Simulation summary

monoclinic ReGe2 in C2/m by r2SCAN => mean ε2 over 800–2500 nm (interband only, no Drude term) 17
orthorhombic Ag2Au7Ga2 in Immm by r2SCAN => mean ε2 over 800–2500 nm (interband only, no Drude term) 58